Calculated properties

| compound | symmetry | method | density of states N(E) averaged over approximately EF ± 0.2 eV [states/eV per atom] | average vF [10⁵ m/s] |
|---|---|---|---|---|
| niobium mononitride (NbN) | Fm-3m, #225 | PBEsol+SOC | 0.457 | 8.462 |